Relaxed structures from a DFT study of Fe on Si's site at the Si core of the 90° Shockley partial in SiC (F-43m)

They can include metastable forms and reference structures, such as a clean host or a free molecule. Learned potentials proposed many of the starting structures, and made any amorphous part.

The defect in the dipole's cell (C288FeSi287, charge +1, net moment 3 μB), relaxed in r2SCAN:
576
Lattice="15.0888 -15.1411 0.0158 16.9147 15.1411 -0.0209 0 0 12.3218" pbc="T T T"
C 8.443 -7.881 0.016
Si 15.608 -7.254 0.006
C 15.644 -5.363 0.006
C 20.928 -5.383 0.007
Si 22.701 -4.786 0.024
Si 6.605 -4.696 0.01
Si 17.432 -4.734 0.004
C 22.753 -2.901 0.025
C 27.847 -2.916 0.006
C 6.535 -2.793 0.004
C 17.537 -2.845 0.002
Si 2.883 -2.199 0.006
Si 14.03 -2.197 0.002
C 2.65 -0.307 0.007
C 14.28 -0.312 0
Si 6.069 0.387 0.029
C 16.274 2.211 -0.001
C 27.27 2.158 0.003
C 5.874 2.266 -0.004
C 11.064 2.34 0.004
Si 18.079 2.842 -0.005
Si 12.823 2.897 0.005
C 18.153 4.734 0.001
C 23.549 4.682 0.028
C 12.864 4.762 0.009
Si 25.351 5.33 0.004
Si 9.346 5.392 -0.003
Si 14.63 5.378 0.005
Si 19.95 5.354 0.004
C 9.341 7.243 0.001
C 14.636 7.255 0.007
C 19.968 7.254 0.001
Si 11.106 7.854 0.023
Si 16.402 7.888 0
Si 21.757 7.887 0.006
C 11.083 9.715 0.048
C 16.366 9.776 -0.005
C 21.735 9.794 -0.005
Si 12.829 10.356 0.006
Si 18.13 10.409 -0.009
Si 10.9 0.498 0.138
Si 23.544 2.755 0.065
Si 24.524 -2.323 0.17
C 25.057 -0.499 0.606
C 26.592 -0.493 1.314
Si 8.806 0.518 1.259
C 13.056 -12.934 1.542
Si 14.816 -12.294 1.545
C 14.74 -10.405 1.546
C 20.03 -10.362 1.533
Si 16.506 -9.77 1.545
C 11.13 -7.884 1.546
C 16.492 -7.884 1.545
C 21.776 -7.879 1.541
Si 12.93 -7.253 1.547
Si 18.262 -7.251 1.544
C 18.292 -5.37 1.544
C 7.552 -5.296 1.546
C 12.965 -5.35 1.547
Si 20.067 -4.753 1.547
Si 9.37 -4.667 1.514
Si 14.771 -4.729 1.547
C 20.149 -2.87 1.541
C 14.875 -2.835 1.548
C 9.419 -2.737 1.463
Si 11.34 -2.155 1.532
Si 16.695 -2.204 1.54
C 22.17 -0.382 1.489
C 16.931 -0.318 1.526
Si 18.759 0.311 1.499
Si 30.178 0.313 1.504
C 3.259 2.23 1.53
C 13.645 2.22 1.544
C 18.959 2.199 1.529
C 8.45 2.33 1.497
Si 20.794 2.804 1.533
Si 4.975 2.914 1.523
Si 15.426 2.851 1.542
Si 10.204 2.954 1.54
C 15.495 4.737 1.544
C 20.846 4.709 1.542
C 26.244 4.667 1.538
C 10.221 4.798 1.545
Si 6.694 5.41 1.517
Si 11.992 5.385 1.549
Si 17.276 5.368 1.541
C 17.291 7.26 1.541
C 22.668 7.253 1.548
Si 13.75 7.875 1.548
Si 19.072 7.89 1.54
C 13.716 9.751 1.548
C 19.043 9.788 1.534
Si 15.464 10.396 1.535
Si 20.822 10.429 1.534
C 15.374 12.282 1.521
Si 17.113 12.93 1.519
C 16.9 14.822 1.505
Si 11.131 -9.804 1.55
Si 23.547 -7.289 1.554
Si 7.545 -7.233 1.558
C 23.543 -5.444 1.561
Si 25.293 -4.836 1.626
C 3.829 -2.813 1.552
Si 21.924 -2.272 1.554
Si 26.966 -2.328 1.554
Si 5.61 -2.14 1.565
C 5.322 -0.253 1.601
C 11.745 -0.298 1.59
Si 3.478 0.347 1.558
Si 13.497 0.331 1.558
Si 26.27 2.727 1.55
Si 22.654 5.327 1.567
C 11.99 7.245 1.559
C 25.264 -2.994 1.715
C 24.384 2.107 1.656
Si 23.919 0.232 1.869
C 9.119 -0.28 2.939
Si 8.605 -2.106 3.033
C 29.284 -0.335 3.006
Si 21.339 0.268 3.019
Si 27.404 0.265 2.96
Si 7.573 2.963 3.031
C 15.714 -12.926 3.085
Si 17.46 -12.283 3.089
C 12.052 -10.421 3.087
C 17.395 -10.401 3.086
Si 13.834 -9.781 3.086
Si 19.147 -9.755 3.083
C 8.443 -7.884 3.095
C 13.823 -7.885 3.086
C 19.132 -7.886 3.084
Si 15.608 -7.255 3.086
Si 20.895 -7.269 3.083
Si 10.237 -7.233 3.085
C 15.645 -5.365 3.086
C 20.904 -5.415 3.087
C 10.258 -5.304 3.074
Si 22.67 -4.844 3.094
Si 12.082 -4.705 3.089
Si 17.432 -4.735 3.085
Si 6.653 -4.639 3.091
C 22.676 -3.019 3.09
C 27.851 -2.902 3.101
C 12.165 -2.805 3.099
C 17.532 -2.848 3.082
C 6.649 -2.664 3.087
Si 2.865 -2.199 3.083
Si 14.025 -2.191 3.093
Si 19.325 -2.224 3.079
C 2.62 -0.307 3.076
C 14.292 -0.307 3.111
C 19.542 -0.336 3.058
Si 0.821 0.324 3.064
Si 10.882 0.35 3.108
Si 16.103 0.324 3.086
C 11.02 2.239 3.068
C 16.284 2.212 3.079
C 21.657 2.156 3.096
C 27.246 2.164 3.063
C 5.821 2.358 3.067
Si 18.087 2.841 3.074
Si 29.034 2.82 3.058
Si 12.795 2.858 3.081
C 12.848 4.737 3.087
C 18.159 4.735 3.079
C 23.546 4.681 3.128
C 7.578 4.811 3.05
Si 25.352 5.326 3.085
Si 9.343 5.407 3.079
Si 14.621 5.365 3.084
Si 19.957 5.357 3.082
C 14.63 7.245 3.086
C 9.339 7.256 3.085
C 19.978 7.264 3.079
Si 11.109 7.851 3.104
Si 16.397 7.883 3.081
Si 21.772 7.903 3.084
C 11.092 9.701 3.13
C 16.361 9.77 3.076
C 21.764 9.829 3.074
Si 12.828 10.36 3.094
Si 18.124 10.405 3.072
C 18.027 12.295 3.061
Si 14.467 12.917 3.053
Si 6.009 0.507 3.197
Si 23.533 2.756 3.185
Si 24.357 -2.347 3.268
C 23.844 -0.513 3.732
Si 8.101 0.518 4.244
C 22.303 -0.502 4.405
C 26.736 -0.38 4.546
C 13.039 -12.938 4.62
Si 14.807 -12.299 4.625
C 14.735 -10.409 4.628
C 20.029 -10.361 4.631
Si 11.15 -9.781 4.629
Si 16.503 -9.772 4.627
C 11.14 -7.872 4.624
C 16.489 -7.887 4.627
C 21.777 -7.875 4.624
Si 18.259 -7.254 4.626
Si 23.547 -7.279 4.64
Si 7.543 -7.236 4.635
Si 12.935 -7.248 4.626
C 18.287 -5.377 4.627
C 23.545 -5.426 4.646
C 7.55 -5.302 4.63
C 12.97 -5.35 4.625
Si 20.061 -4.767 4.626
Si 9.365 -4.667 4.625
Si 14.774 -4.729 4.627
C 20.135 -2.894 4.623
C 3.807 -2.833 4.617
C 14.881 -2.839 4.629
C 9.404 -2.738 4.625
Si 21.907 -2.329 4.613
Si 26.961 -2.271 4.631
Si 16.696 -2.205 4.624
Si 5.572 -2.148 4.618
C 16.93 -0.319 4.625
Si 3.414 0.337 4.631
Si 18.738 0.314 4.605
Si 30.153 0.31 4.567
C 3.252 2.229 4.617
C 13.639 2.222 4.624
C 18.946 2.204 4.618
C 8.438 2.324 4.553
Si 15.425 2.848 4.619
Si 20.774 2.818 4.621
Si 26.34 2.806 4.636
Si 4.973 2.914 4.615
Si 10.196 2.908 4.601
C 15.494 4.735 4.623
C 20.839 4.719 4.627
C 26.28 4.711 4.62
C 10.216 4.771 4.612
Si 22.647 5.338 4.648
Si 6.695 5.41 4.598
Si 11.986 5.374 4.628
Si 17.276 5.365 4.62
C 11.988 7.238 4.64
C 17.29 7.255 4.62
C 22.664 7.257 4.629
Si 13.749 7.869 4.628
Si 19.07 7.884 4.619
C 13.717 9.742 4.627
C 19.037 9.779 4.611
Si 15.463 10.396 4.614
Si 20.814 10.418 4.611
C 15.371 12.286 4.6
Si 17.11 12.931 4.598
C 16.891 14.824 4.578
Si 25.302 -4.824 4.684
C 25.279 -2.973 4.74
Si 11.299 -2.155 4.655
C 5.157 -0.283 4.659
C 11.594 -0.271 4.698
Si 13.443 0.341 4.652
C 24.558 2.141 4.74
Si 24.989 0.259 4.953
C 7.801 -0.29 5.926
Si 21.512 0.259 6.049
Si 8.313 -2.14 6.087
C 19.63 -0.339 6.104
C 29.364 -0.339 6.124
Si 27.568 0.264 6.08
Si 6.041 0.361 6.144
C 21.689 2.157 6.138
C 5.875 2.254 6.135
Si 7.586 2.947 6.094
C 7.578 4.796 6.128
Si 9.345 5.394 6.148
C 18.031 12.298 6.142
Si 14.472 12.908 6.141
C 15.711 -12.927 6.168
Si 17.456 -12.283 6.167
C 12.055 -10.414 6.171
C 17.396 -10.398 6.168
Si 13.836 -9.777 6.17
Si 19.148 -9.744 6.165
C 8.443 -7.883 6.176
C 13.823 -7.882 6.168
C 19.139 -7.872 6.168
Si 15.608 -7.254 6.168
Si 20.908 -7.255 6.167
Si 10.24 -7.241 6.166
C 15.644 -5.363 6.168
C 20.928 -5.384 6.171
C 10.269 -5.324 6.156
Si 22.701 -4.786 6.185
Si 6.599 -4.703 6.167
Si 12.088 -4.714 6.167
Si 17.432 -4.734 6.167
C 22.753 -2.901 6.186
C 27.847 -2.916 6.167
C 6.522 -2.809 6.158
C 12.186 -2.819 6.171
C 17.537 -2.845 6.164
Si 2.872 -2.201 6.164
Si 14.029 -2.197 6.17
Si 19.336 -2.222 6.155
C 2.619 -0.311 6.182
C 14.278 -0.313 6.178
Si 0.808 0.323 6.159
Si 16.086 0.323 6.16
C 16.274 2.211 6.163
C 27.269 2.158 6.165
C 11.075 2.35 6.154
Si 18.078 2.842 6.157
Si 23.544 2.755 6.225
Si 29.044 2.83 6.153
Si 12.828 2.903 6.162
C 18.152 4.732 6.162
C 23.549 4.681 6.189
C 12.868 4.767 6.168
Si 25.351 5.329 6.164
Si 14.631 5.38 6.164
Si 19.949 5.352 6.165
C 9.341 7.245 6.159
C 14.637 7.256 6.167
C 19.966 7.251 6.162
Si 11.106 7.855 6.181
Si 16.401 7.888 6.16
Si 21.755 7.883 6.166
C 11.082 9.716 6.209
C 16.364 9.775 6.156
C 21.73 9.786 6.154
Si 12.829 10.357 6.166
Si 18.127 10.407 6.151
Si 24.524 -2.323 6.331
Si 10.914 0.505 6.279
C 25.058 -0.5 6.766
Si 8.799 0.518 7.242
C 26.592 -0.493 7.476
C 9.391 -2.72 7.618
C 8.458 2.324 7.604
C 13.055 -12.935 7.706
Si 14.815 -12.294 7.709
C 14.74 -10.406 7.709
C 20.037 -10.377 7.696
Si 11.131 -9.804 7.712
Si 16.506 -9.77 7.708
C 11.129 -7.885 7.709
C 16.492 -7.885 7.707
C 21.779 -7.89 7.706
Si 12.929 -7.253 7.71
Si 18.262 -7.251 7.707
Si 23.548 -7.294 7.714
Si 7.543 -7.237 7.717
C 12.965 -5.351 7.711
C 18.293 -5.371 7.707
C 23.543 -5.447 7.722
C 7.547 -5.303 7.705
Si 20.068 -4.754 7.709
Si 9.36 -4.663 7.674
Si 14.772 -4.73 7.709
C 20.149 -2.871 7.703
C 3.822 -2.819 7.709
C 14.876 -2.837 7.712
Si 21.925 -2.273 7.716
Si 26.966 -2.329 7.715
Si 5.604 -2.168 7.713
Si 16.695 -2.205 7.703
Si 11.322 -2.148 7.695
C 22.171 -0.383 7.651
C 5.343 -0.274 7.745
C 16.931 -0.319 7.691
Si 3.467 0.346 7.71
Si 13.474 0.333 7.732
Si 18.759 0.31 7.661
Si 30.175 0.312 7.67
C 3.267 2.228 7.69
C 13.639 2.221 7.707
C 18.958 2.198 7.691
Si 26.269 2.726 7.712
Si 15.422 2.85 7.704
Si 20.794 2.803 7.695
Si 4.989 2.898 7.662
Si 10.204 2.959 7.678
C 15.493 4.736 7.705
C 20.845 4.708 7.704
C 26.244 4.666 7.699
C 10.221 4.801 7.699
Si 22.653 5.325 7.727
Si 6.702 5.394 7.674
Si 11.992 5.386 7.706
Si 17.274 5.367 7.702
C 11.99 7.246 7.718
C 22.666 7.25 7.709
C 17.29 7.258 7.702
Si 13.749 7.875 7.708
Si 19.07 7.887 7.7
C 13.715 9.751 7.71
C 19.04 9.785 7.694
Si 15.464 10.396 7.696
Si 20.818 10.422 7.692
C 15.373 12.281 7.683
Si 17.111 12.929 7.681
C 16.894 14.822 7.676
Si 25.292 -4.838 7.787
C 11.703 -0.287 7.767
C 24.384 2.107 7.817
C 25.264 -2.995 7.876
Si 23.92 0.231 8.03
C 8.944 -0.241 8.957
Si 27.402 0.265 9.123
C 15.722 -12.926 9.247
Si 17.468 -12.283 9.248
C 12.051 -10.421 9.249
C 17.398 -10.403 9.247
Si 13.834 -9.781 9.247
Si 19.151 -9.762 9.242
C 13.823 -7.886 9.247
C 19.134 -7.892 9.245
Si 15.608 -7.256 9.247
Si 20.897 -7.276 9.245
Si 10.235 -7.231 9.246
C 15.645 -5.366 9.247
C 20.905 -5.42 9.248
C 10.253 -5.297 9.234
Si 6.645 -4.658 9.249
Si 12.079 -4.703 9.249
Si 17.432 -4.736 9.246
C 17.534 -2.849 9.243
C 6.63 -2.695 9.242
Si 2.871 -2.203 9.244
Si 19.325 -2.224 9.24
Si 8.539 -2.112 9.184
C 2.64 -0.308 9.241
C 19.544 -0.336 9.219
C 29.281 -0.336 9.169
Si 0.827 0.324 9.228
Si 16.097 0.323 9.248
Si 21.34 0.267 9.18
C 16.28 2.211 9.241
C 27.245 2.164 9.224
C 5.852 2.317 9.218
C 11.001 2.256 9.226
Si 18.084 2.84 9.236
Si 29.033 2.819 9.219
Si 7.603 2.908 9.166
Si 12.788 2.862 9.239
C 12.844 4.739 9.247
C 18.157 4.734 9.24
C 7.588 4.773 9.213
Si 25.352 5.326 9.247
Si 9.345 5.397 9.237
Si 14.619 5.365 9.244
Si 19.955 5.355 9.243
C 9.338 7.248 9.246
C 14.629 7.245 9.247
C 19.975 7.262 9.24
Si 16.397 7.883 9.242
Si 21.769 7.898 9.244
C 16.362 9.771 9.237
C 21.758 9.822 9.233
Si 18.125 10.405 9.233
C 18.031 12.297 9.222
Si 14.467 12.917 9.215
C 8.441 -7.884 9.256
Si 22.67 -4.846 9.255
C 22.676 -3.021 9.251
C 27.85 -2.903 9.263
C 12.157 -2.803 9.258
Si 14.02 -2.192 9.253
C 14.281 -0.308 9.273
Si 10.801 0.384 9.263
Si 6.001 0.491 9.294
C 21.657 2.156 9.258
Si 23.533 2.756 9.346
C 23.546 4.681 9.289
Si 11.108 7.847 9.264
C 11.091 9.698 9.291
Si 12.828 10.358 9.255
Si 24.357 -2.348 9.429
C 23.844 -0.514 9.893
Fe 8.21 0.449 10.536
C 22.304 -0.503 10.566
C 26.735 -0.38 10.707
Si 30.155 0.31 10.728
C 8.433 2.336 10.748
C 16.896 14.824 10.738
C 13.042 -12.938 10.78
Si 14.81 -12.299 10.785
C 14.736 -10.409 10.788
C 20.039 -10.374 10.786
Si 11.149 -9.781 10.789
Si 16.504 -9.773 10.787
C 11.139 -7.871 10.784
C 16.489 -7.888 10.787
C 21.781 -7.887 10.784
Si 18.259 -7.255 10.784
Si 23.549 -7.284 10.801
Si 7.543 -7.236 10.797
Si 12.935 -7.248 10.786
C 12.97 -5.35 10.783
C 18.287 -5.378 10.786
C 23.545 -5.431 10.807
C 7.547 -5.302 10.792
Si 20.061 -4.768 10.785
Si 25.302 -4.826 10.846
Si 9.359 -4.661 10.784
Si 14.775 -4.73 10.786
C 20.135 -2.894 10.783
C 3.819 -2.826 10.781
C 14.882 -2.841 10.786
C 9.387 -2.713 10.777
Si 21.907 -2.33 10.773
Si 26.96 -2.272 10.792
Si 5.592 -2.165 10.78
Si 11.287 -2.151 10.808
Si 16.697 -2.205 10.783
C 5.263 -0.277 10.802
C 11.539 -0.264 10.846
C 16.932 -0.319 10.782
Si 3.449 0.345 10.782
Si 13.423 0.343 10.805
Si 18.739 0.314 10.764
C 3.271 2.23 10.773
C 13.627 2.223 10.784
C 18.946 2.204 10.779
Si 15.42 2.847 10.78
Si 20.774 2.818 10.782
Si 26.34 2.806 10.797
Si 4.994 2.905 10.784
Si 10.205 2.909 10.775
C 15.491 4.735 10.784
C 20.839 4.719 10.788
C 26.28 4.712 10.782
C 10.212 4.77 10.778
Si 22.647 5.338 10.809
Si 6.705 5.394 10.759
Si 11.987 5.373 10.791
Si 17.274 5.365 10.781
C 11.986 7.236 10.802
C 17.29 7.256 10.781
C 22.664 7.258 10.79
Si 13.749 7.868 10.789
Si 19.071 7.885 10.78
C 13.717 9.742 10.789
C 19.04 9.782 10.773
Si 15.464 10.396 10.776
Si 20.818 10.419 10.773
C 15.373 12.287 10.761
Si 17.113 12.931 10.759
C 25.279 -2.975 10.901
C 24.558 2.141 10.901
Si 24.989 0.258 11.114
Si 21.512 0.259 12.21
Si 27.568 0.264 12.24
C 15.717 -12.926 12.324
Si 17.463 -12.283 12.328
C 12.055 -10.414 12.33
C 17.399 -10.398 12.325
Si 13.837 -9.777 12.33
Si 19.15 -9.744 12.322
C 13.823 -7.882 12.328
C 19.14 -7.873 12.323
Si 20.908 -7.255 12.324
Si 10.24 -7.24 12.324
C 10.269 -5.322 12.311
Si 12.089 -4.714 12.323
C 12.187 -2.818 12.32
Si 19.336 -2.222 12.315
Si 8.339 -2.143 12.287
C 7.818 -0.287 12.288
C 19.631 -0.339 12.264
C 29.364 -0.339 12.283
Si 0.823 0.324 12.311
Si 16.087 0.323 12.313
C 21.689 2.157 12.299
Si 29.045 2.83 12.313
Si 7.585 2.94 12.302
C 7.58 4.793 12.3
C 18.038 12.301 12.303
Si 14.472 12.908 12.302
